DFT results

At the r²SCAN level, Al3CoIrNi (P4mm, tetragonal) shows a DOS within ~0.4 eV of EF of 0.297 states/eV per atom, a spin polarization near EF of 19.96 % and a largest atomic spin magnetic moment of 0.793 μB.

According to GGA-PBEsol, a neutral Si-on-Ge antisite in GeSi2Sn (P3m1, trigonal) (supercell size: 36 atoms) has a DOS within ~0.4 eV of EF of 0.086 states/eV per atom.

According to TPSS, substitutional In on the Mg site in AgMg2 (I4/mmm, tetragonal) (on 1 of 18 sublattice sites) (remark: doubtful) has a DOS within ~0.4 eV of EF of 0.256 states/eV per atom.

According to GGA-PBE, Pb substituting for Ti (next to 1 C and 5 N) in Hf2Ti6CN7 (I4/mmm) (1 in 12) has a DOS within ~0.4 eV of EF of 0.387 states/eV per atom.

According to optB88-vdW, MnVC2 (P-6m2) has a DOS within ~0.4 eV of EF of 0.457 states/eV per atom.

According to GGA-PBE, GePb (F-43m, cubic) has a DOS within ~0.4 eV of EF of 0.172 states/eV per atom.

At the PW91 level, substitutional Li on the Ni site in L11 CuNi (R-3m, rhombohedral) (x_Li = 6.25%) (remark: doubtful) shows a DOS within ~0.4 eV of EF of 0.842 states/eV per atom, a spin polarization near EF of -22.16 %, a net spin magnetisation per cell of 2.982 μB and a largest atomic spin magnetic moment of 0.244 μB.

According to r²SCAN, substitutional Ag on the Hg site in HgSr (Pm-3m, cubic) (on 1 of 16 sublattice sites) has a DOS within ~0.4 eV of EF of 0.657 states/eV per atom.

At the r²SCAN level, BaPPt (P213, cubic) shows a DOS within ~0.4 eV of EF of 0.385 states/eV per atom.

At the GGA-PBE level, a neutral vacant N site (next to 3 W and 2 Zr) in N2WZr (P-6m2, hexagonal) (supercell size: 32 atoms) shows a DOS within ~0.4 eV of EF of 0.403 states/eV per atom.

At the r²SCAN level, Au2CuSn3 (P-3m1, trigonal) shows a DOS within ~0.4 eV of EF of 0.324 states/eV per atom.

At the r²SCAN level, Mo3N6WZr2 (Cm, monoclinic) shows a DOS within ~0.4 eV of EF of 0.283 states/eV per atom and an alloy formation enthalpy from the Cmc21 parent compounds ZrMo2N3 and ZrW2N3 of -1.383 meV per atom.